DFT results

Formula	Case	Method	Remark	Result
interstitial H near the interface of amorphous HfO2 on amorphous InGaZn4O7	1.8 Å into the amorphous HfO2 from interface 1, bonded to 1 O at charge +1, bonded to 1 Ga + 1 Zn at charge -1	TASK	one site in one model; shallow levels aren't counted	charge state stable throughout the band gap of amorphous InGaZn$_{4}$O$_{7}$ 1 e
Ru (0001), bare	reaction HfCl4 → HfCl3* + Cl* at a full inhibitor layer of butanethiol (bound by BuSH → C4H9S* + ½ H2; 5.7 per nm²), less one molecule per cell,, lateral cell area: 1.57 nm²	rev-vdW-DF2//r2SCAN+rVV10	not checked against measurements	reaction energy from the separated reactants to the adsorbed products -0.77 eV